DFT results

[HSE06] Pt2Pd5 (space group C2/m) (remark: doubtful: it includes the strain energy of another functional's geometry): formation energy = -0.02 eV per atom
[SevenNet-l3i5 (machine-learned potential)] AlGaGe2O7 (space group Cc): formation energy = -1.99 eV per atom
[HSE06] CaLa2Cu3 (space group P4/mmm) (remark: doubtful: it includes the strain energy of another functional's geometry): formation energy = -0.11 eV per atom
[MACE-MPA-0 (machine-learned potential)] BaPdSbO6 (space group P312): formation energy = -1.53 eV per atom